Computed values

compound & space group & case & functional & result \\
\hline
Sc2HfN2 & R-3m & - & optB88-vdW & DOS near EF (about ±0.4 eV) 0.580 states/eV per atom \\
Ge₃Pd₄SiSr₂ & P4̄m2 & neutral Ge antisite on the Pd site (site 2 of 3), simulation box of 30 atoms & SOGGA & DOS near EF (about ±0.4 eV) 0.450 states/eV per atom \\
AlCu₂Y₃ & P4/mmm & neutral Cu antisite on the Al site, simulation box of 24 atoms & PBEsol & DOS near EF (about ±0.4 eV) 0.773 states/eV per atom \\
Al₃Ge₂RhY₃ & P6̄2m & - & r2SCAN & DOS near EF (about ±0.4 eV) 0.283 states/eV per atom \\
Ga3AlN2As2 & Pm & neutral Al-on-As antisite (next to 4 Ga), 32-atom cell & HSE06 & DOS near EF (about ±0.4 eV) 0.053 states/eV per atom \\
In3Ga3PSb5 & Pmm2 & neutral P-on-Sb antisite (site 1 of 3), 24-atom cell & HSE06 & DOS near EF (about ±0.4 eV) 0.030 states/eV per atom \\
D019 Ni₃Sn & - & Fe-on-Sn substitution, substitution level 1/6 & HISS & DOS near EF (about ±0.4 eV) 0.256 states/eV per atom; degree of spin polarisation around EF 0.19 %; net magnetic moment of the simulation cell (spin only) 14.83 Bohr magnetons; maximum atom-resolved spin moment 3.541 Bohr magnetons \\
MgTi2O4 & R3m & N substituting for O (site 4 of 4), 1 in 16 & HSEsol & DOS near EF (about ±0.4 eV) 0.269 states/eV per atom \\